Computed values

formula	space group	method	remark	E_form [eV atom⁻¹]
NiSbSe	P2₁3, No. 198	PBE	doubtful: it includes the strain energy of another functional's geometry	-0.29